We ran HSE06 on In2B2PAs3 (#8) ((010) plane strained biaxially by +1.5%, remaining dimensions unchanged) and found that its calculated lowest direct band-gap energy E_dir is 0.443 eV.

We ran GLLB-SC on C18H12N2Te2 (#5) and found that its m_e* is 1.21 m_0.

We ran LDA on ordered In0.75Ga0.25N (#156) and found that its cell volume per atom is 14 Å^3/atom.

We ran r2SCAN on V5Mn4Cu (#123) and found that its cell volume per atom is 12 Å^3/atom.

When HfTi2Pt4Sb4 (#40) is calculated with PET-OMat-S (machine-learned potential), the heat of formation is -0.8 eV per atom.

We ran r2SCAN on VCoGe2 (#129) (+1% biaxial strain parallel to (001)) and found that its calculated bandgap energy is 0.0 eV.

When NbVF6 (#139) ((110) plane strained biaxially by +2%, remaining dimensions unchanged) is calculated with PBEsol, the calculated bandgap energy is 0.0 eV.

When tetragonal MoO2 ((110) plane strained biaxially by +1.5%, remaining dimensions unchanged) is calculated with TM, the electronic DOS in a window of about ±0.2 eV centered on the Fermi energy is 0.223 states/eV per atom, the spin polarisation in the vicinity of the Fermi level is 96.35 % and the highest spin magnetic moment among all atomic sites is 1.835 μB.

We ran M05-2X on LiAlO2 (P63/mmc) (at 12 GPa) and found that its calculated bandgap energy is 9.1 eV.

In experiments on CuGa0.5Fe0.5O2 (alloy, delafossite, R-3m), the optical gap is 3.4 eV (film, direct). We ran HSE06 on Cu2GaFeO4 (#187) and found that its calculated bandgap energy is 1.8 eV.

When Hf2ZrSiSe8 (#111) is calculated with PBEsol, the cell volume per atom is 22 Å^3/atom.

When TaV2Rh3Ni6 (C2/m) (+4.5% biaxial strain in the (100) plane) is calculated with HLE17, the calculated bandgap energy is 0.0 eV.

We ran r2SCAN on Hg4ZnSe4Te (Imm2) and found that its cell volume per atom is 29 Å^3/atom.

We ran r2SCAN on ordered Mg0.5Zn0.5O (#12) (+3% biaxial strain parallel to (001)) and found that its cell volume per atom is 10 Å^3/atom.

We ran PBEsol on ordered Cd0.75Zn0.25Se (#12) and found that its heat of formation is -0.4 eV per atom.

We ran MACE-MPA-0 (machine-learned potential) on LaBi4ScO9 (#8) and found that its cell volume per atom is 16 Å^3/atom.